{"compound": "ZnGaAsS", "space_group": "R3m", "method": "a search for surface states (r2SCAN)", "computed reach of empty surface states into the gap [eV]": 0.00, "computed reach of filled surface states into the gap [eV]": 0.00, "computed part of the gap that surface states fill [eV]": 0.00}
{"compound": "ordered MgSn0.5Si0.5As2", "space_group": "I-4", "method": "a search for surface states (r2SCAN+rVV10)", "remark": "may differ on a face or cut of like energy", "computed reach of empty surface states into the gap [eV]": 0.56, "computed reach of filled surface states into the gap [eV]": 0.00, "computed part of the gap that surface states fill [eV]": 0.56}
{"compound": "scheelite-type hafnium germanate", "method": "a search for surface states (r2SCAN)", "computed reach of empty surface states into the gap [eV]": 0.27, "computed reach of filled surface states into the gap [eV]": 0.18, "computed part of the gap that surface states fill [eV]": 0.45}
{"compound": "wurtzite-stannite CZTS", "method": "a search for surface states (r2SCAN)", "computed reach of empty surface states into the gap [eV]": 0.00, "computed reach of filled surface states into the gap [eV]": 0.01, "computed part of the gap that surface states fill [eV]": 0.01}
{"compound": "ordered AgAlTe1.5Se0.5", "space_group": "C2", "method": "a search for surface states (r2SCAN+rVV10)", "remark": "may differ on a face or cut of like energy", "computed reach of empty surface states into the gap [eV]": 0.00, "computed reach of filled surface states into the gap [eV]": 0.00, "computed part of the gap that surface states fill [eV]": 0.00}
{"compound": "ordered Hg0.25Cd0.75Te", "space_group": "P-43m", "method": "a search for surface states (r2SCAN+rVV10)", "remark": "may differ on a face or cut of like energy", "computed reach of empty surface states into the gap [eV]": 0.00, "computed reach of filled surface states into the gap [eV]": 0.00, "computed part of the gap that surface states fill [eV]": 0.00}
{"compound": "ordered CdTe0.2S0.8", "space_group": "I-4m2", "method": "a search for surface states (r2SCAN)", "remark": "may differ on a face or cut of like energy", "computed reach of empty surface states into the gap [eV]": 0.00, "computed reach of filled surface states into the gap [eV]": 0.00, "computed part of the gap that surface states fill [eV]": 0.00}
{"compound": "Sr2Si5N8", "space_group": "Pmn2_1", "method": "a search for surface states (r2SCAN)", "computed reach of empty surface states into the gap [eV]": 0.94, "computed reach of filled surface states into the gap [eV]": 0.13, "computed part of the gap that surface states fill [eV]": 1.07}
{"compound": "HgCd2TeSe2", "space_group": "Cmc2_1", "method": "a search for surface states (r2SCAN+rVV10)", "remark": "may differ on a face or cut of like energy; a narrow gap among heavy atoms, without spin-orbit coupling", "computed reach of empty surface states into the gap [eV]": 0.00, "computed reach of filled surface states into the gap [eV]": 0.00, "computed part of the gap that surface states fill [eV]": 0.00}
{"compound": "scheelite-type calcium molybdate", "method": "a search for surface states (r2SCAN)", "computed reach of empty surface states into the gap [eV]": 0.01, "computed reach of filled surface states into the gap [eV]": 0.05, "computed part of the gap that surface states fill [eV]": 0.06}
{"compound": "ordered ZnSn0.5Ge0.5P2", "space_group": "I-4", "method": "a search for surface states (r2SCAN)", "remark": "may differ on a face or cut of like energy", "computed reach of empty surface states into the gap [eV]": 0.68, "computed reach of filled surface states into the gap [eV]": 0.00, "computed part of the gap that surface states fill [eV]": 0.68}
{"compound": "ordered CdGe0.5Si0.5P2", "space_group": "I-4", "method": "a search for surface states (r2SCAN)", "remark": "may differ on a face or cut of like energy", "computed reach of empty surface states into the gap [eV]": 0.53, "computed reach of filled surface states into the gap [eV]": 0.00, "computed part of the gap that surface states fill [eV]": 0.53}
{"compound": "calcite-type scandium borate", "space_group": "R-3c", "method": "a search for surface states (r2SCAN)", "computed reach of empty surface states into the gap [eV]": 0.00, "computed reach of filled surface states into the gap [eV]": 0.51, "computed part of the gap that surface states fill [eV]": 0.51}
{"compound": "Ba4Lu6O13", "space_group": "Iba2", "method": "a search for surface states (r2SCAN)", "remark": "may differ on a face or cut of like energy", "computed reach of empty surface states into the gap [eV]": 0.13, "computed reach of filled surface states into the gap [eV]": 0.00, "computed part of the gap that surface states fill [eV]": 0.13}
{"compound": "Cu2InAlSeS3", "space_group": "P1", "method": "a search for surface states (r2SCAN)", "remark": "may differ on a face or cut of like energy", "computed reach of empty surface states into the gap [eV]": 0.00, "computed reach of filled surface states into the gap [eV]": 0.00, "computed part of the gap that surface states fill [eV]": 0.00}
{"compound": "CuGe12Si16P3", "space_group": "P1", "method": "a search for surface states (r2SCAN)", "remark": "may differ on a face or cut of like energy", "computed reach of empty surface states into the gap [eV]": 0.21, "computed reach of filled surface states into the gap [eV]": 0.00, "computed part of the gap that surface states fill [eV]": 0.21}
{"compound": "LaCO", "space_group": "C2/m", "method": "a search for surface states (r2SCAN)", "remark": "may differ on a face or cut of like energy", "computed reach of empty surface states into the gap [eV]": 0.05, "computed reach of filled surface states into the gap [eV]": 0.13, "computed part of the gap that surface states fill [eV]": 0.18}
{"compound": "InAsSe", "space_group": "Pnma", "method": "a search for surface states (r2SCAN+rVV10)", "computed reach of empty surface states into the gap [eV]": 0.00, "computed reach of filled surface states into the gap [eV]": 0.00, "computed part of the gap that surface states fill [eV]": 0.00}
{"compound": "B1 barium telluride", "method": "a search for surface states (r2SCAN+rVV10)", "computed reach of empty surface states into the gap [eV]": 0.00, "computed reach of filled surface states into the gap [eV]": 0.05, "computed part of the gap that surface states fill [eV]": 0.05}
{"compound": "tetragonal zircon bismuth vanadate", "space_group": "I4_1/amd", "method": "a search for surface states (r2SCAN)", "computed reach of empty surface states into the gap [eV]": 0.13, "computed reach of filled surface states into the gap [eV]": 0.00, "computed part of the gap that surface states fill [eV]": 0.13}
{"compound": "CuNbO3", "space_group": "Cmcm", "method": "a search for surface states (r2SCAN)", "remark": "a learned potential puts a cut that couldn't be used 0.24 J/m² lower; the crystal distorts in a learned potential", "computed reach of empty surface states into the gap [eV]": 0.00, "computed reach of filled surface states into the gap [eV]": 0.00, "computed part of the gap that surface states fill [eV]": 0.00}
{"compound": "La3YO6", "space_group": "Ia-3", "method": "a search for surface states (r2SCAN)", "computed reach of empty surface states into the gap [eV]": 0.07, "computed reach of filled surface states into the gap [eV]": 0.32, "computed part of the gap that surface states fill [eV]": 0.39}
{"compound": "CdAlSbTe", "space_group": "R3m", "method": "a search for surface states (r2SCAN)", "computed reach of empty surface states into the gap [eV]": 0.00, "computed reach of filled surface states into the gap [eV]": 0.00, "computed part of the gap that surface states fill [eV]": 0.00}
{"compound": "zinc blende beryllium polonide", "method": "a search for surface states (r2SCAN)", "computed reach of empty surface states into the gap [eV]": 0.33, "computed reach of filled surface states into the gap [eV]": 0.00, "computed part of the gap that surface states fill [eV]": 0.33}
{"compound": "zinc orthotitanate", "space_group": "P4_322", "method": "a search for surface states (r2SCAN)", "remark": "may differ on a face or cut of like energy", "computed reach of empty surface states into the gap [eV]": 0.00, "computed reach of filled surface states into the gap [eV]": 0.28, "computed part of the gap that surface states fill [eV]": 0.28}
{"compound": "wurtsalt ZnZrN2", "method": "a search for surface states (r2SCAN)", "remark": "a learned potential puts a cut that couldn't be used 0.15 J/m² lower", "computed reach of empty surface states into the gap [eV]": 0.15, "computed reach of filled surface states into the gap [eV]": 0.00, "computed part of the gap that surface states fill [eV]": 0.15}
{"compound": "Al8SbAs7", "space_group": "F-43m", "method": "a search for surface states (r2SCAN)", "computed reach of empty surface states into the gap [eV]": 0.26, "computed reach of filled surface states into the gap [eV]": 0.00, "computed part of the gap that surface states fill [eV]": 0.26}
{"compound": "LuGaO3", "space_group": "P6_3cm", "method": "a search for surface states (r2SCAN)", "computed reach of empty surface states into the gap [eV]": 0.00, "computed reach of filled surface states into the gap [eV]": 0.15, "computed part of the gap that surface states fill [eV]": 0.15}
{"compound": "IrP3O9", "space_group": "P-1", "method": "a search for surface states (r2SCAN)", "remark": "may differ on a face or cut of like energy", "computed reach of empty surface states into the gap [eV]": 1.43, "computed reach of filled surface states into the gap [eV]": 0.19, "computed part of the gap that surface states fill [eV]": 1.61}
{"compound": "α-Ga2O3", "space_group": "R-3c", "method": "a search for surface states (r2SCAN)", "computed reach of empty surface states into the gap [eV]": 0.00, "computed reach of filled surface states into the gap [eV]": 0.01, "computed part of the gap that surface states fill [eV]": 0.01}
{"compound": "CdAsP", "space_group": "Pna2_1", "method": "a search for surface states (r2SCAN)", "computed reach of empty surface states into the gap [eV]": 0.00, "computed reach of filled surface states into the gap [eV]": 0.00, "computed part of the gap that surface states fill [eV]": 0.00}
{"compound": "BaYCuTe3", "space_group": "Cmcm", "method": "a search for surface states (r2SCAN+rVV10)", "remark": "may differ on a face or cut of like energy", "computed reach of empty surface states into the gap [eV]": 0.00, "computed reach of filled surface states into the gap [eV]": 0.00, "computed part of the gap that surface states fill [eV]": 0.00}